{"compound": "Si(100)-(2×1), with one H on each dimer atom", "system": "etch step (*O)(*Si)(*SiH)SiF + HF(g) + H2O(g) → (*O)(*Si)SiF2 + *SiH2 + H2O(g) (HF breaking the Si-Si dimer bond, with H2O as the proton's relay; O inserted in one of its back bonds), 1.18 nm² cell", "method": "ωB97M-V//r2SCAN+rVV10 with a CCSD(T) cluster correction", "remark": "r2SCAN+rVV10 missed its lab check on barriers", "activation barrier relative to the adsorbed state [eV]": 1.33, "transition-state energy vs. reactants at infinite separation [eV]": 0.52, "reverse barrier from the adsorbed products [eV]": 2.70}
{"compound": "W(110) clean surface", "system": "reaction OMe* + H* → MeOH (ligand's removal by adsorbed hydrogen; following MeOH → OMe* + H*), 1.13 nm² surface cell", "method": "RPBE//r2SCAN+rVV10", "remark": "not checked against measurements", "ΔE‡ [eV]": 1.65, "reverse barrier from the adsorbed products [eV]": 0.25, "effective energy barrier including the desorption step (largest climb from any state to any later state) [eV]": 1.65}
{"compound": "hydroxylated monoclinic ZrO2(-111), with 4.5 bridging OH per nm²", "system": "reaction SiMe2(NMe2)2 → SiMe2(NMe2)* + NMe2* (SiMe2(NMe2)2 = bis(dimethylamino)dimethylsilane), 1.33 nm² cell", "method": "ωB97M-V//r2SCAN+rVV10", "remark": "r2SCAN+rVV10 missed its lab check on barriers; a lower path may exist; includes a rearrangement of the surface", "activation energy from the adsorbed state [eV]": 1.80}
{"compound": "Ge(110), with one H on each top Ge atom", "system": "etch step (*Ge)(*GeH)2GeF + HF(g) + HF(g) → (*Ge)(*GeH)GeF2 + *GeH2 + HF(g) (HF breaking the Ge-Ge chain bond, with a second HF as the proton's relay), 1.36 nm² cell", "method": "HSE06-D3(BJ)//r2SCAN+rVV10 with a ωB97M-V cluster correction", "remark": "r2SCAN+rVV10 missed its lab check on barriers", "activation barrier relative to the adsorbed reactants [eV]": 2.61, "relative TS energy (separated reactants = 0) [eV]": 1.79, "reverse barrier from the adsorbed products [eV]": 1.67}